Simulation summary

Formula  Case  Functional  Remark  Surface energy per unit area (mean of both faces) [J m-2]  Relative energy with the bulk monoclinic (P21/c) phase set to zero [meV per cation]  Energy of the parent bulk crystal relative to the bulk monoclinic (P21/c) phase [meV per cation]  Energy change ΔE on adding charges to the faces of the bare film, per pair (negative if exothermic) [eV]  Vacuum level on the side the polarization points toward minus that on the opposite side [eV]
isolated slab with 8 metal-atom layers built from bulk ferroelectric Pca21 HfO₂ in the (101) orientation  Ps along c, 1×2 surface mesh, O²⁻ added to and removed from the positive and negative faces respectively, 1 each per 73 Å² cell  r²SCAN on r²SCAN+rVV10 geometries  not checked against measurements  1.91  602.5  61.7  -1.759  0.63